First-principles data

GeO2N (space group P2/m) by r2SCAN+rVV10 => bulk modulus 41 GPa
La5P4F (space group I4) by r2SCAN+rVV10 => elastic constant (C11) 139 GPa, elastic constant (C12) 32.4 GPa, elastic constant (C13) 18.9 GPa, elastic constant (C33) 162 GPa, elastic constant (C44) 28.2 GPa, elastic constant (C66) 40.7 GPa